[HSE06] trigonal yttrium scandate (P3m1): computed electronic band gap = 5.27 eV; vs experiment: YScO3 (phase not stated): band gap = 5.8 eV (film, co-sputtered on Ge)
[MACE-MPA-0 (machine-learned potential)] orthorhombic AuCu2KO2 (Imm2): wavenumber of the lowest-lying optical phonon at the Brillouin zone centre (negative if imaginary) = -66.00 cm⁻¹
[PBEsol] ScGaY2N4 (P-42m): effective mass of electrons = 0.29 m_0
[PBEsol] w-boron nitride (P63mc), +3% strain applied along the [11-20] axis: mean ε_trans = -0.292 %
[LDA] MgSiO3 (C2/m): polycrystalline transverse sound velocity = 5.172 km s⁻¹, θD^el = 801.0 K; vs experiment: MgSiO3 (enstatite, Pbca): Debye temperature = 731 K (from elastic constants, from room-temperature mean sound velocity); MgSiO3 (perovskite, Pnma): transverse speed of sound = 6.49 km/s (298 K, ultrasonic)
[SevenNet-0 (machine-learned potential)] tetragonal CaCr2O4Sr (I4/mmm) (remark: not the ground state): wavenumber of the lowest-lying optical phonon at the Brillouin zone centre (negative if imaginary) = -150.4 cm⁻¹
[PBEsol] AlGaP2S6, 2D form: valence band maximum below the vacuum level = 5.15 eV
[PBE0] cubic cadmium oxide (F-43m): computed electronic band gap = 1.65 eV; vs experiment: CdO (Fm-3m): optical gap = 2.29 eV (polycrystal, direct, Burstein-shifted, electron concentration 0.9 to 1.6e20 cm-3, photocurrent quantum yield spectra)
[MACE-MPA-0 (machine-learned potential)] tetragonal NbO4Ti (I-4m2): enthalpy of formation = -2.90 eV per atom
[PBEsol] rhombohedral double perovskite Ba2BiO6Sb: enthalpy of formation = -2.14 eV per atom
[SevenNet-0 (machine-learned potential)] monoclinic Ge2HfO8Zr (Pm): enthalpy of formation = -2.47 eV per atom
[MACE-MPA-0 (machine-learned potential)] trigonal CGe5Sn2 (P3m1) (remark: without LO-TO splitting): top zone-centre optical mode = 478 cm⁻¹
[PBE] SnSb2S2Te2, sheet (remark: doubtful: the k-points may have missed a band edge, or a crossing of bands): computed electronic band gap = 0.37 eV
[revPBE] Hf2TiSiO8 (I-4m2): effective mass of electrons = 1.64 m_0
[GLLB-SC] monoclinic In2N4ScY (Cm): directionally averaged hole effective mass (harmonic mean) = 0.688 m_0
[HSE06@PBE] ZnO, sheet, +1.5% biaxial strain in its plane: computed electronic band gap = 2.41 eV